DFT (PBEsol) run on CaHf₅TiTaCo₇Sb₇As (space group R3m) finished: magnetic moment = 0.00 μ_B/atom
r²SCANh run on ScTaO₄ (space group I4₁/a) finished: enthalpy of formation = -3.48 eV per atom